DFT results

According to PBE, Zn2CdMg3Te6 in #6 has an E_f of -0.65 eV atom⁻¹.
According to PBEsol, BiLuLi2S4 in #12 has an E_f of -1.32 eV atom⁻¹.
At the MS2 level, Cr4NbC5 in #166 (remark: doubtful: it includes the strain energy of another functional's geometry) shows an E_f of 0.10 eV atom⁻¹.
At the r2SCAN+SOC level, TiHf5N6 in #164 (remark: doubtful: it includes the strain energy of another functional's geometry) shows an E_f of -1.87 eV atom⁻¹.
According to PBE+U, Cs2RbCrF6 in Fm-3m has an E_f of -3.12 eV atom⁻¹.
At the PBE level, CrTi6C4Al in #187 shows an E_f of -0.66 eV atom⁻¹.
According to PBE, ordered InP0.25As0.5Sb0.25 in #6 has an E_f of -0.19 eV atom⁻¹.
According to PET-OMat-S (machine-learned potential), Al2ScIn3N6 in #157 has an E_f of -0.68 eV atom⁻¹.
At the PBEsol level, VCa3O4 in #221 shows an E_f of -2.62 eV atom⁻¹.
At the PBE level, ordered Ta0.25Nb0.75S2 in #156 (remark: doubtful: it includes the strain energy of another functional's geometry) shows an E_f of -1.07 eV atom⁻¹.
According to r2SCAN, ordered Sc1.5Al1.5YN4 in #8 has an E_f of -1.68 eV atom⁻¹.
According to r2SCAN, ordered Rb0.75Na0.25LiS in #215 (remark: doubtful: it includes the strain energy of another functional's geometry) has an E_f of -1.06 eV atom⁻¹.
According to PBEsol, Ge2BiSbTe5 in #1 (P1 configuration, 56% heteroatomic pairs) has an E_f of -0.08 eV atom⁻¹.
According to PBEsol, ordered GeS0.5Se0.5 in #166 has an E_f of -0.25 eV atom⁻¹.
According to r2SCAN+rVV10, Ge2Ga2Te5 in P-3m1 (remark: doubtful: it includes the strain energy of another functional's geometry) has an E_f of -0.13 eV atom⁻¹.
According to SevenNet-l3i5 (machine-learned potential), L12 MnNi3 in Pm-3m has an E_f of -0.10 eV atom⁻¹.
At the PBEsol level, NiPtFe2 in #25 shows an E_f of -0.13 eV atom⁻¹.
At the PBEsol level, RhMo2 in #225 shows an E_f of 0.81 eV atom⁻¹.
At the PBEsol level, NiTi2ZrSi4 in #25 shows an E_f of -0.53 eV atom⁻¹.
According to LAK, TaTiHf2O8 in #10 (remark: doubtful: it includes the strain energy of another functional's geometry) has an E_f of -3.54 eV atom⁻¹.
According to PBE, NiMo3 in #221 (remark: doubtful: it includes the strain energy of another functional's geometry) has an E_f of 0.12 eV atom⁻¹.
According to PET-OMat-S (machine-learned potential), TiZr5N6 in #12 has an E_f of -1.78 eV atom⁻¹.
At the PBEsol level, ordered PbSe0.5Te0.5 in #166 shows an E_f of -0.45 eV atom⁻¹.
At the r2SCAN level, Sn2InAu2Ag3 in #6 shows an E_f of -0.04 eV atom⁻¹.